4H-SiC, C$_\text{i}$–S$_\text{C}$, on the quasi-cubic site of C, net spin 1 μB at charge +3 and 0 μB at charge +2, in a metastable form at charge +2 | HSE06 hybrid DFT (remark: the pair isn't bound at some charges) | ΔQ (+3/+2): 2.11 amu^½ Å | largest single-atom relaxation between charge states +3 and +2: 0.46 Å